When PuNiIr [Imma] is calculated with DFT-r2SCAN, the magnetic moment on the plutonium atom is 4.85 Bohr magnetons, the magnetic moment on the nickel atom is -0.27 Bohr magnetons and the magnetic moment on the iridium atom is -0.24 Bohr magnetons. We ran r2SCAN+rVV10 on Na2UPu2Se6 [C2/m] and found that its magnetic moment on the uranium atom is 2.03 Bohr magnetons and its magnetic moment on the plutonium atom is 4.81 Bohr magnetons. When NiIr$_3$ [P4/mmm] is calculated with DFT-r2SCAN, the magnetic moment on the nickel atom is 0.33 Bohr magnetons. When GdLuV$_2$O$_8$ [I-4m2] is calculated with DFT-r2SCAN, the magnetic moment on the gadolinium atom is 6.87 Bohr magnetons. When RbBaCrF6 [Imma] is calculated with r2SCAN+U, the magnetic moment on the chromium atom is 2.39 Bohr magnetons. We ran r2SCAN+rVV10 on Fr$_2$NaCmCl$_6$ [Fm-3m] and found that its local magnetic moment on Cm is 6.65 Bohr magnetons. When Ba$_4$MnSn$_3$O$_{12}$ [Im-3m] is calculated with r2SCAN+U, the magnetic moment on the manganese atom is 2.73 Bohr magnetons. We ran DFT-r2SCAN on ScMnCuSi$_2$ [I-4m2] and found that its magnetic moment on the scandium atom is 0.09 Bohr magnetons, its magnetic moment on the manganese atom is 3.07 Bohr magnetons, its magnetic moment on the copper atom is 0.04 Bohr magnetons and its magnetic moment on the silicon atom is -0.05 Bohr magnetons. We ran r2SCAN+U on Cs$_3$Pu$_4$Br$_{12}$ [Im-3] and found that its magnetic moment on the plutonium atom is 5.41 Bohr magnetons. We ran DFT-r2SCAN on Li$_6$TcO$_6$ [P-1] and found that its magnetic moment on the technetium atom is 0.53 Bohr magnetons. When Zr$_3$Al$_2$N [P4$_1$32] is calculated with DFT-r2SCAN, the magnetic moment on the zirconium atom is 0.07 Bohr magnetons. When Ti3Mn3SiAs2 [P-62m] is calculated with DFT-r2SCAN, the magnetic moment on the titanium atom is -0.55 Bohr magnetons, the magnetic moment on the manganese atom is 3.17 Bohr magnetons and the magnetic moment on the silicon atom is -0.05 Bohr magnetons. We ran DFT-r2SCAN on CuNiMnSe4 [Imma] and found that its magnetic moment on the copper atom is -0.11 Bohr magnetons, its magnetic moment on the nickel atom is 0.82 Bohr magnetons and its magnetic moment on the manganese atom is 3.53 Bohr magnetons. When AgCoScF6 [P-31c] is calculated with r2SCAN+U, the magnetic moment on the cobalt atom is 2.65 Bohr magnetons. When Sc6FeIn2 [P-62m] is calculated with DFT-r2SCAN, the magnetic moment on the iron atom is -2.24 Bohr magnetons and the magnetic moment on the indium atom is -0.04 Bohr magnetons. When RbGdAgTe3 [Cmcm] is calculated with r2SCAN+rVV10, the magnetic moment on the gadolinium atom is 7.03 Bohr magnetons.